First-principles data

DFT (r2SCAN) predicts that a C substitutional on N in hexagonal WN (space group P63mc, No. 186) (1 of 18 replaced) (remark: doubtful: it includes the strain energy of another functional's geometry) has a substitution energy of 1.5 eV.

SevenNet-l3i5 (machine-learned potential) gives a N substitutional on O in tetragonal In2La6CO (space group P4/mmm, No. 123) (1 of 4 replaced) a substitution energy of 2.8 eV.

PET-MAD-S 1.6 (machine-learned potential) gives a Cd substitutional on Mg in hexagonal ScMg2 (space group P63/mmc, No. 194) (1 of 16 replaced) a substitution energy of -0.3 eV.

DFT (LDA) gives a Mn substitutional on Si in zinc-blende Si0.5Ge0.5 (1 of 27 replaced) (remark: doubtful: it includes the strain energy of another functional's geometry) a substitution energy of 2.1 eV.

DFT (r2SCAN) gives As substituting for Si (site 2 of 3) in Ge7Si3 (space group Cm) (1 in 9) (remark: doubtful: it includes the strain energy of another functional's geometry) a substitution energy of 0.6 eV.

RPBE gives a P substitutional on C in rhombohedral TaZrC2 (space group R-3m, No. 166) (1 of 14 replaced) (remark: doubtful: it includes the strain energy of another functional's geometry) a substitution energy of 1.2 eV.

DFT-PBEsol gives a Ga substitutional on Zn (site 1 of 2) in rhombohedral ordered Mg0.5Zn0.5Te (space group R3m, No. 160) (1 of 8 replaced) a substitution energy of 1.0 eV.

DFT (r2SCAN) gives C substituting for N (site 1 of 2) in β-Si3N4 (space group P63/m) (1 in 24) a substitution energy of 3.5 eV.